Simulation summary

orthorhombic WTiO4 [Cmmm] was studied in r²SCAN, where its density of states within about 0.2 eV of the Fermi energy equals 0.578 states/eV per atom.